Crystal; Space group; Case; Method; Remark; Result
wurtzite Al0.67Sc0.33N alloyed with B at 8.33% of the cation sites; -; (0001) film at -3% biaxial strain, one quasi-random Al28Sc16B4N48 cell; r2SCAN+rVV10; this method missed its lab check; "optical permittivity perpendicular to c 5.11; optical permittivity along c 5.29"
single N-for-O substitution in an amorphous oxide with cation composition In:Ga:Zn = 3:2:1; -; at an O site originally bonded to Ga at 1.97 Å, In at 2.12 Å, In at 2.19 Å, In at 2.22 Å, Fermi level at the conduction band minimum, against ½N2 and ½O2; DD-PBE0; "a learned potential made the glass; not checked against measurements, and a related check on crystals missed; a single hole may be bound too weakly; one site in one model"; formation energy (charge 0) 4.73 eV
a free-standing (-111) film of 5 cation layers cut from monoclinic (P21/c) Hf0.5Zr0.5O2; -; Hf and Zr in alternate planes, with 1 H2O taken up on each face per 44 Å² cell; r2SCAN on r2SCAN+rVV10 geometries; not checked against measurements; energy relative to the bulk monoclinic (P21/c) phase and free H2O at 0 K 178.9 meV per cation
Pd; #225; oxygen interstitial defect (O_{i}), most stable site, O next to 4 Pd, O taken from O2 gas; RPBE on rescaled r2SCAN geometries; "the same calculation in r2SCAN missed its lab check on heats of solution; run without spin, though r2SCAN would give the crystal moments"; "solution energy (without zero-point energy) 0.95 eV; solution energy (with zero-point energy from r2SCAN) 0.99 eV"
ruthenium adatom on iridium (110); -; -; PBEsol; functionals disagree on its spin; energy change on exchange with a surface atom -0.024 eV
H-transfer step from adsorbed CH3CH2CH3 to the Mo(111) surface, CH3CH2CH3* → CH3CH2CH2* + H*; -; -; r2SCAN+rVV10//rev-vdW-DF2; not checked against measurements; reaction energy (each species adsorbed separately) -0.50 eV
aqueous conversion of [Mg(C6H5O7)(H2O)3]⁻ (octahedral, singlet, ligand bound by 1 alcohol OH and 2 carboxyl O, protonated at coordinated alcohol O) to [Mg(C6H5O7)(H2O)2]⁻ (square pyramidal, singlet, ligand bound by 1 alcohol OH and 2 carboxyl O, protonated at coordinated alcohol O); -; "balanced by liquid water; ligand, in any protonation state: citrate"; PBE0-D3(BJ)/SMD//B3LYP-D4 with no outer waters; not checked against measurements; standard Gibbs energy change at 25 °C 13.6 kJ/mol
non-crystalline In-Ga oxide of metal composition In:Ga = 1:5; -; "12 non-hydroxyl O atoms (those within 4 Å of the defect) at interstitial H (charge +1; as a hydroxyl; nearest metals Ga at 2.3 Å, Ga at 2.4 Å, Ga at 2.5 Å, Ga at 2.8 Å and Ga at 3.4 Å)"; r2SCAN; "not checked against measurements; a learned potential made the glass; includes a lasting rearrangement of the glass; without the cell's charged background, about 0.2 eV higher per unit of positive charge"; mean initial-state O 1s binding-energy shift (relative to the same atoms without the defect) 0.07 eV
Si4O5N2 on (001) silicon; -; "N atom (bonded to 2 Si at 1.63 Å with an angle of 116°; 0.0 Å from the defect's centre; 3.8 Å into the amorphous Si4O5N2 from the interface) at an N dangling bond (backed by two Si) (charge -1; 3.8 Å into the amorphous Si4O5N2 from the interface) in a stack"; PBEsol ΔSCF on HSE06 geometries; "atoms' shifts narrowly missed their lab check; one small model of the interface"; "core-level N 1s binding-energy shift (relative to the same atom without the defect) -3.26 eV; initial-state part of the N 1s shift (relative to the same atom without the defect) -2.67 eV; final-state (screening) part of the N 1s shift (relative to the same atom without the defect) -0.59 eV"
electron-attachment-induced dissociation of gaseous CrO into O⁻ and a neutral chromium atom; -; -; ωB97M-V//ωB97X-D3(BJ); "not checked against measurements; unsure, as CCSD(T) disagrees"; thermochemical threshold energy at 0 K 2.74 eV
the reaction NH* + O* → OH* + N* on Si-terminated NiSi2(111); -; -; harmonic transition-state theory on optB88-vdW//rev-vdW-DF2; "the same calculation in rev-vdW-DF2 missed its lab check on barriers; a lower minimum lies just before the saddle"; "log10 of the forward rate constant in s⁻¹ (200 °C, per site at unit coverages) 13.0; log10 of the forward rate constant in s⁻¹ (300 °C, per site at unit coverages) 13.1; log10 of the forward rate constant in s⁻¹ (400 °C, per site at unit coverages) 13.1"
hydroxylated monoclinic HfO2 (-111) facet with 2.3 terminal OH and 2.3 μ-OH groups per nm²; -; "surface Hf atom (bonded to 6 O and H; 1.7 Å below the adsorbate-free surface's top heavy atom) beside reacted Ta(NMe2)5 (turned into C10H31N5Ta (with H from the slab, on Hf and O)), coverage 0.76 per nm²"; r2SCAN ΔSCF on r2SCAN+rVV10 geometries; "its lab check passed, but had no case like this; other products may be lower; less sure for a transition metal in a compound"; initial-state part of the Hf 4f7/2 shift (relative to the substrate's own line) 0.22 eV
free pair of neutral manganese and tungsten atoms; -; lowest electronic state found; scalar-relativistic r2SCAN; -; "highest occupied orbital energy (1.3 Å apart) -3.46 eV; highest occupied orbital energy (1.4 Å apart) -3.44 eV; highest occupied orbital energy (1.5 Å apart) -3.45 eV; highest occupied orbital energy (1.6 Å apart) -3.48 eV; highest occupied orbital energy (1.8 Å apart) -3.76 eV; highest occupied orbital energy (2 Å apart) -3.81 eV"
the gas-phase reaction Si(CH3)3(N(CH3)2) + cyclo[NHSiH2NHSiH2] → Si(CH3)3(NHSiH2NHSiH2N(CH3)2); -; "second reactant: a molecular model of a silazane ring of two Si; surface modeled: silicon nitride"; ωB97X-D3(BJ); a structure keeps a stray imaginary mode; "activation entropy at 298 K and 1 bar (from separated reactants, singlet path) -226.6 J/(mol K); zero-point contribution to the activation enthalpy (from separated reactants, singlet path) 15.0 kJ/mol"
otherwise Cl-covered Si(001) with a (2×1) reconstruction; -; reaction PH2C(CH3)3(g) → PHC(CH3)3* + H* (dissociative adsorption) at the two atoms of one dimer (bare Si and bare Si), 2.36 nm² cell; r2SCAN+rVV10; not checked against measurements; "adsorption energy before reaction (negative if bound) -2.06 eV; reaction energy (from the separated reactants to the product) -2.40 eV"
amorphous SiO2 with 4.1 OH/nm²; -; "band of the Si-O stretch of OH bonded to Si (mixed with the motion of the slab's own bonds; one mode per cell) at the reacting site before the step O-H* + SiMe3(OEt) → O-SiMe3* + EtOH, 1.5 nm² cell"; r2SCAN+rVV10; "such values missed their lab check in r2SCAN+rVV10; one small patch, and a learned potential made the glass; less sure, as it couples to atoms that were held"; "harmonic wavenumber 924 cm-1; harmonic wavenumber with D in place of H 907 cm-1"